Simulation summary

crystal  space group  theory  result  experimental value
lanthanum cobalt germanide (LaCoGe)  I41md  DFT-r2SCAN  net moment 0.00 μB per atom  -
ZrNCl  Pmmn  DFT-PBE  net moment 0.00 μB per atom  -
Y-Ni-Ga compound YNiGa2  Cmcm  DFT-PBE  energy of formation -0.66 eV per atom  -
Fe2Ir3Al  P-3m1  DFT-r2SCAN  net moment 0.80 μB per atom  -
cesium rubidium protactinium sulfide (CsRbPa2S6)  P21/m  r²SCAN+rVV10  net moment 0.00 μB per atom  -
iron iridium phosphide (Fe3IrP2)  Pmc21  DFT-r2SCAN  volume 11.5 Å³ per atom  -
lithium fluoride (LiF3)  R-3m  DFT-PBE  energy of formation -1.43 eV per atom  -
lanthanum lutetium oxide (LaLuO3)  R3c  DFT-HSE06  computed band gap 5.79 eV  LaLuO3 (perovskite, Pnma): optical gap 5.6 eV